According to r2SCAN+SOC, the PoRa (110) surface (space group Fm3̄m, #225) (film thickness 12.9 Å) (remark: doubtful: it includes the strain energy of another functional's geometry) has a surface energy of 0.49 J/m2. At the SOGGA level, the CuGe₂O₇Sr₂ (100) surface (space group P4̄2₁m, #113) (film thickness 12.4 Å) (remark: doubtful: the run may have ended in a false, metastable or unconverged electronic or spin state) shows a largest spin moment on one atom of 0.465 μB. According to r²SCAN, indium replacing germanium (InGe) (4-fold site) in Au₄Ge₃MgSr₂ (space group C222, #21) (1 out of 9) has a substitution energy of -0.25 eV. According to GGA-PBEsol, CuMgP (space group F4̄3m, #216) (remark: without LO-TO splitting) has a highest zone-center phonon of 334 cm-1. According to r²SCAN, ordered Nb₃Te₀.₅Se₀.₅ (space group Pm3̄, #200) has a density of 8.990 g/cm³, a mean distance to the nearest neighbour of 2.668 Å, a lattice constant a of 5.206 Å, a mean distance from Te to its 12 nearest neighbours of 2.914 Å and a mean distance from Se to its 12 nearest neighbours of 2.907 Å. According to vdW-DF2, GeIrSr₂ (space group R3m, #160) (remark: doubtful: it includes the strain energy of another functional's geometry) has a formation energy of -0.50 eV/atom. At the WC level, the (010) surface of ScZr4In (space group Cmmm) (7.1 Å film) shows a density of states within about 0.2 eV of the Fermi level of 1.883 states/eV per atom. At the r²SCAN level, phosphorus replacing antimony (PSb) (site 3 of 3) in As₂Ga₄InSb₃ (space group R3m, #160) (1 out of 9) shows a substitution energy of -0.30 eV. At the r²SCAN level, the BiNaSr (101̄0) surface (space group P6̄2m, #189) (film thickness 14.4 Å) shows an ionization potential of 3.03 eV. At the HSEsol level, ordered Ba₀.₇₅Ca₀.₂₅ (space group P6̄m2, #187) shows a density of states within about 0.2 eV of the Fermi level of 1.188 states/eV per atom and a mean Fermi velocity of 2.425 10⁵ m/s. At the r2SCAN+SOC level, the (110) surface of ThSe (space group Pm-3m) (10.2 Å film) shows a work function of 2.41 eV. At the r²SCAN level, copper replacing manganese (CuMn) in GeIn₂MnO₆ (space group R3, #146) (1 out of 4) (remark: doubtful: the run may have ended in a false, metastable or unconverged electronic or spin state) shows a substitution energy of 3.06 eV. At the LDA+U level, As substituting for O (site 1 of 3) in BaTiV2O8 (space group C2/m) (1 in 32) shows a net spin moment of the cell of 0.998 μB and a largest spin moment on one atom of 0.265 μB. According to HSE, a two-dimensional structure of BrCoSe (space group C2/m, #12) (4-layer stack) has an ionization potential of 6.28 eV. At the GGA-PBEsol level, copper replacing silicon (CuSi) (site 2 of 2) in kyanite (Al₂O₅Si) (1 out of 8) (remark: doubtful: the cell isn't fully relaxed) shows a substitution energy of 9.96 eV. According to r²SCAN, the AlRu₃Ta₂ (101) surface (space group P4/mmm, #123) (film thickness 11.8 Å) has a density of states within about 0.2 eV of the Fermi level of 0.493 states/eV per atom. At the HSE level, palladium replacing titanium (PdTi) in rhombohedral barium metatitanate (space group R3m, #160) (1 out of 9) shows a calculated widest gap near the Fermi level of 3.242 eV and a calculated gap between filled and empty levels of 3.242 eV. When BaTiO3 (perovskite) is measured, the band gap is 3.2 eV (approximate, undoped). At the TM level, lead replacing aluminum (PbAl) (site 3 of 5) in Al₇Ba₂Ge (space group P4̄m2, #115) (1 out of 28) shows a density of states within about 0.4 eV of the Fermi level of 0.298 states/eV per atom. At the HSE12 level, a neutral vacancy on the copper sublattice (VCu) in a sheet of CuGeO₃ (copper metagermanate) (calculated in a cell of 30 atoms) (remark: not the ground state) shows an ionization potential of 8.33 eV. At the MS-B86bl level, ordered InAs₀.₇₅Sb₀.₂₅ (space group Pmm2, #25) shows a calculated gap between filled and empty levels of 0.000 eV. At the GGA-PBEsol level, the Ba₂GeNi (112̄0) surface (space group R3m, #160) (film thickness 4.3 Å) shows a work function of 2.58 eV. At the r²SCAN level, tellurium replacing sulfur (TeS) (site 2 of 2) in TaS₂ (tantalum disulphide) (space group R3̄m, #166) (1 out of 16) shows a density of states within about 0.4 eV of the Fermi level of 0.446 states/eV per atom. At the HSE level, the (11-20) surface of MgCd3S3Se (space group P3m1) (4.1 Å film) shows a surface energy of 0.33 J/m2. At the WC level, Cu₂LaNi₃ (space group P6/mmm, #191) shows a density of states within about 0.4 eV of the Fermi level of 0.692 states/eV per atom. According to GAM, AsS₂Sb₂ (space group C2/m, #12) has a calculated widest gap near the Fermi level of 0.247 eV and a calculated gap between filled and empty levels of 0.247 eV. At the r²SCAN level, K substituting for Ba in Ba2HfMoO6 (space group Fm-3m) (1 in 8) (remark: doubtful) shows a substitution energy of 2.14 eV. At the r²SCAN level, CoO₆Sr₂Tc (space group I4/m, #87) (remark: not the ground state) shows a lattice constant a of 5.485 Å, a lattice constant c of 7.977 Å, a density of 5.923 g/cm³, a mean distance to the nearest neighbour of 2.063 Å and a shortest distance between two atoms of 1.904 Å. At the MACE-MPA-0 (machine-learned potential) level, a neutral vacancy on the indium sublattice (VIn) in HfInPd₆ (space group P4/mmm, #123) (32-atom cell, μ_i = μ_i(pure element)) shows a formation energy of 2.81 eV. At the TASK level, a sheet of ReSTe (space group P-1) (1 layer) shows an electron affinity of 3.84 eV. At the TPSS level, neutral antisite iridium on the tantalum sublattice (IrTa) in IrO₄Ta (space group C2/m, #12) (calculated in a cell of 48 atoms) (remark: doubtful: the moment doesn't fit the electron count, so bands are partly filled on this k-mesh) shows a net spin moment of the cell of 1.334 μB and a largest spin moment on one atom of 0.374 μB. At the PBEsol+D3 level, Sn2SSe3 (space group Pmn21) shows a hole mass (harmonic mean over directions) of 0.463 m_e. At the EAM (force field) level, MgTiZr₂ (space group P4/mmm, #123) shows a volume of 21.1 Å³/atom.